{"formula": "Bi2InTe2Se2Cl", "sg": "Cm", "xc": "rev-vdW-DF2", "remark": "doubtful: it includes the strain energy of another functional's geometry", "energy of mixing from Bi2InSe4Cl and Bi2InTe4Cl in the C2/m structure [meV/atom]": 17.03}